Calculated properties

With HISS, we obtain for SbCl5 (P21/c) (at 1 GPa) a calculated band gap of 3.60 eV.

With PET-OMat-S (machine-learned potential), we obtain for CoNi2Ge4 (R-3m) a polycrystalline shear modulus in the Voigt-Reuss-Hill approximation of 48.20 GPa, a VRH-averaged elastic modulus E of 128.8 GPa, an elastic stiffness constant C11 of 176.8 GPa, an elastic stiffness constant C12 of 128.0 GPa, an elastic stiffness constant C13 of 80.93 GPa and an elastic stiffness constant C33 of 241.9 GPa.

With MS2, we obtain for ScPdLiAl (I-4m2) a calculated band gap of 0.00 eV.

Calculations on CrRuFeAl (F-43m) with DFT (PBEsol) yield a ΔEf of -0.23 eV per atom.

With DFT (PBEsol), we obtain for LiAuCl2 (R-3m) an elastic stiffness constant C11 of 30.71 GPa, an elastic stiffness constant C12 of 12.74 GPa, an elastic stiffness constant C13 of 21.16 GPa, an elastic stiffness constant C33 of 144.1 GPa and an elastic stiffness constant C44 of 0.95 GPa.

Calculations on Ru2RhAl4 (R-3m) with LAK yield a cell volume per atom of 15.1 A^3/atom.

With PBEsol+DMFT, we obtain for TiHf2TaO8 (C222) (remark: not the ground state) a calculated band gap of 0.98 eV.

Calculations on LaAg2AlPb (P4/mmm) with r2SCAN meta-GGA yield a DOS near EF (about ±0.4 eV) of 0.430 states/eV per atom.